First-principles data

DFT-r2SCAN gives a (0001)-oriented hexagonal LiMg2RuH7 surface (P63/mmc, no. 194) (terminated by 3 H over Mg, from the bulk band edges) an electron affinity of 2.08 eV.
r2SCAN+U gives a (0 1 0)-oriented orthorhombic SrCaMn2O6 surface (Pmc21, no. 26) (terminated by 2 O over O) a height of occupied surface states above the valence-band maximum (VBM) of 0.24 eV and an isotropic surface stress f (tensile positive) of 0.2 N/m.